Calculated properties

compound	symmetry	case	theory	remark	result
silicon (Si)	-	Se_Si–Al_Si, charge 0, spin 1/2, about C3v symmetry, nucleus: Si with 4 Si at 2.35 to 2.36 Å, 5.81 Å from the atom with the most spin, mean of 6 alike	r²SCAN on HSE06 geometries	probably depends on the cell's size	spin-up minus spin-down electron count in the atom's Voronoi cell 0.009 electrons
wurtzite AlN with Be on 25% of the cation sites and Hf on 25% of the cation sites	-	stress-free, one quasi-random Al24Be12Hf12N48 cell	HSE06 on r²SCAN+rVV10 geometries	this method missed its lab check	computed VBM–CBM gap (counting any defect levels) 3.48 eV
interstitial O near the interface of SiO2 on Si3N4	-	1.5 Å into the amorphous Si3N4 from interface 2, bonded to 3 Si at charge +2, bonded to 2 Si at charge -2, Fermi level at the VBM of amorphous Si3N4, against O2 molecules	HSE06	one site in one model; includes a wider rearrangement of the stack; the defect moves or rebonds away from this site; not checked against measurements	ΔHf (q = +2) -0.26 eV; ΔHf (q = +1) -0.38 eV
(101) surface of α-cristobalite SiO₂ with 4.9 Q³ silanols/nm²	-	band of the Si-O stretch of OH bonded to Si (mixed with the bend of OH bonded to Si; motion of the slab's own bonds; 6 modes per cell) at the reacting site before the step O-H* + SiMe3(OEt) → O-SiMe2(OEt)* + CH4, 1.6 nm² cell	r²SCAN+rVV10	not checked against measurements	IR intensity per cell from the dynamic dipole normal to the surface 480 km/mol
MoSe₂ (2H polytype, P63/mmc) containing 3.2×10²⁰ Te atoms per cm³ on 1% of its Se lattice sites	-	bulk layered crystal, periodic array of neutral dopants, at the undoped r2SCAN+rVV10 lattice, no spin-orbit coupling	r²SCAN on r²SCAN+rVV10 geometries	not checked against measurements	conduction-band velocity normalised to the undoped value, after correction for supercell folding, at the energy to which one electron per dopant would fill the band 1.01; conduction-band unfolding weight at the nominal Fermi energy for one electron per impurity 99 %; Te-projected weight of the conduction band at the EF expected for one electron per dopant 0.5 %; fraction of the conduction band on the replaced host atom prior to doping, at the filling level for one electron per dopant 0.2 %
gallium zinc oxide (amorphous, 1 Ga per 1 Zn)	-	Ga atom (with a share of the trapped electrons; neighbours O at 1.87, 1.93 and 2.02 Å; nearest metal Zn at 2.50 Å; 1.72 Å from the defect) at an O vacancy holding one H (charge -1; as H on metal; the missing O was bonded to 2 Ga and 1 Zn; nearest metals Zn at 1.7 Å, Ga at 1.7 Å, Ga at 2.1 Å, Zn at 3.4 Å and Ga at 3.5 Å)	LAK ΔSCF on r²SCAN geometries	not checked against measurements; a learned potential made the glass; metals trap two of the electrons; without the cell's charged background, about 0.2 eV higher per unit of positive charge	Ga 2p chemical shift in binding energy, referenced to the average of all Ga sites in the defect-free film -0.85 eV
[Ge(C₂H₂O₃)(OH)₃]− in water	-	trigonal bipyramidal, singlet, ligand bound by 1 alcohol O and 1 carboxyl O; ligand, in any protonation state: glycolate	ωB97M-V/SMD//B3LYP-D4 with no outer waters	-	IAO net charge q(Ge) 1.71 e; intrinsic atomic orbital charge on the glycolate ligand -1.20 e; ⟨q_IAO⟩ of the OH ligands -0.50 e; intrinsic atomic orbital (IAO) charge of the most positive hydrogen 0.404 e
hexagonal silicon carbide (SiC)	P6₃mc	Fe_Si at the Si core of the basal-plane 30° Shockley partial dislocation, 4H polytype, Burgers vector 1/3⟨1-100⟩, line along ⟨11-20⟩, glide plane (0001), core structure: glide set, with its core atoms paired along the line, one defect per 12.3 Å of line	HSE06 on r²SCAN geometries	not checked against measurements	thermodynamically stable defect charge state at the core, midgap Fermi level 0.00 e; stable q (bulk site, EF − EV = Eg/2) -1 e; +1/0 charge-state transition energy at the dislocation core, referenced to the bulk valence band edge 0.88 eV; 0/-1 charge-state transition energy at the dislocation core, referenced to the bulk valence band edge 2.13 eV; -1/-2 charge-state transition energy at the dislocation core, referenced to the bulk valence band edge 2.61 eV; (+2/+1) transition level above the bulk valence band maximum for the defect in bulk material 0.07 eV